Calculated properties

gas-phase reaction BCl(NMe2)2 → B(NMe2)2 + Cl | PBE0-D3(BJ) | reactant B-Cl distance to the leaving group: 1.804 Å | Σ(Wiberg-Mayer bond orders) to the leaving ligand: 1.03 | relaxed force constant of the bond that breaks: 273 N/m | net Bader charge on the leaving group in the reactant: -0.74 e | D_e to unrelaxed fragments: 513 kJ/mol
gas-phase reaction BCl2(OiPr) → BCl(OiPr) + Cl | PBE0-D3(BJ) | reactant B-Cl distance to the leaving group: 1.765 Å | Σ(Wiberg-Mayer bond orders) to the leaving ligand: 1.12 | relaxed force constant of the bond that breaks: 320 N/m | net Bader charge on the leaving group in the reactant: -0.71 e | D_e to unrelaxed fragments: 505 kJ/mol
gas-phase reaction BCl(OH)2 → B(OH)2 + Cl | PBE0-D3(BJ) | reactant B-Cl distance to the leaving group: 1.788 Å | Σ(Wiberg-Mayer bond orders) to the leaving ligand: 1.07 | relaxed force constant of the bond that breaks: 301 N/m | net Bader charge on the leaving group in the reactant: -0.74 e | D_e to unrelaxed fragments: 511 kJ/mol